DFT (r2SCAN) gives RbLiMn2As2 (P4/nmm, #129) a compression modulus of 29 GPa.
DFT (r2SCAN) gives Ac2HfO5 (Pnma, #62) a D_calc of 8.81 g/cc and an E_coh of 7.16 eV per atom.